DFT results

HSE06 gives yttrium on the hafnium site in ordered Hf0.5Zr0.5O2 in Pc, monoclinic (polar orthorhombic phase, Hf and Zr in alternate (001) planes, charge 0, spin 1/2, about C1 symmetry, nucleus: Zr with 7 O at 2.03 to 2.29 Å, 2.29 Å from the atom with the most spin) (remark: a lower, rearranged state exists; the defect's images may have set the spin's place; the isotropic part is numerically unsure by about 3 MHz; the isotropic part lacks core polarization) an A(⁹¹Zr) principal value (smallest in magnitude) of 3.55 MHz, an intermediate-magnitude principal value of the ⁹¹Zr hyperfine tensor of 5.08 MHz and an A(⁹¹Zr) principal value (largest in magnitude) of 5.50 MHz. HSE06 gives Si on Zr's site next to Si on Zr's site in monoclinic ZrO2 in P21/c (charge -1, spin 1/2, about C1 symmetry, nucleus: Zr with 7 O at 2.02 to 2.29 Å, 3.26 Å from the atom with the most spin) (remark: hardly checked against measurements for such a metal; this charge is never the stable one; much of the isotropic part may be the PAW potential's error; the isotropic part is numerically unsure by about 3 MHz; the orbital term is left out, and may be large; the isotropic part lacks core polarization) an A(⁹¹Zr) principal value (smallest in magnitude) of 12.9 MHz, an intermediate-magnitude principal value of the ⁹¹Zr hyperfine tensor of 20.3 MHz and an A(⁹¹Zr) principal value (largest in magnitude) of 26.0 MHz.